RPBE run on Li diffusion in bulk fcc Rh (remark: the same calculation in r2SCAN missed its lab check) finished: energy of the substitutional Li above the most stable state of Li there = 0.00 eV, energy of the pair of substitutional Li and a vacancy on Rh sites above the most stable state of Li there = 1.68 eV, energy of the Li interstitial or interstitialcy above the most stable state of Li there = 3.04 eV